Calculated properties

* tantalum hemicarbide(001) surface (Pbcn), t_film = 5.4 Å: WC workfunction 3.4 eV
* CsCl-type ruthenium monosilicide(110) surface (Pm-3m), t_film = 10.3 Å: GGA-PBEsol workfunction 5.0 eV
* zirconium disulfide, neutral S vacancy defect in a sheet, -0.75% in-plane biaxial strain, 36-atom supercell: LDA workfunction 5.4 eV
* NiFe, (101) thin film, approx. thickness: 10 Å, orientation: {111} (parent cubic basis), substitution: Ru for outermost Fe: GGA-PBEsol workfunction 5.3 eV